DFT results

Crystal; System; Method; In partial atomic charge (Hirshfeld) [e]; Hirshfeld charge on the trimethylsilylmethyl ligand [e]; Minimum Hirshfeld charge on a single Cl atom [e]; Most positive Hirshfeld charge on a single Cl atom [e]; In Hirshfeld spin population; Hirshfeld spin population on the trimethylsilylmethyl ligand
gaseous In(CH2SiMe3)Cl2⁻; doublet, anion of: dichloro(trimethylsilylmethyl)indium; ωB97X-D3(BJ); 0.23; -0.40; -0.43; -0.40; 0.69; 0.17